We ran DFT (LDA) on V_Se⁰ (next to 3 Sn) in NbSnSe4 (P-3m1) (24-atom supercell, referenced to the pure elements) (remark: doubtful: it includes the strain energy of another functional's geometry) and found that its energy of formation is 1.35 eV.

When a neutral N vacancy (site 1 of 4) in Hf2TiN3 (P-3m1) (48-atom cell, from the pure elements) is calculated with PET-MAD-S 1.6 (machine-learned potential), the energy of formation is 2.77 eV.

When a neutral Sn vacancy in BaCdSnH2 (P3m1) (40-atom cell, from the pure elements) is calculated with DFT-r2SCAN, the energy of formation is 2.25 eV.

When V_Pt⁰ (site 1 of 2) in IrRhPt6 (P-6m2) (24-atom supercell, referenced to the pure elements) is calculated with DFT-r2SCAN (remark: doubtful: the cells may differ in a second way, such as a distortion that only some of them made, so their differences needn't come from the stated change), the energy of formation is 0.42 eV.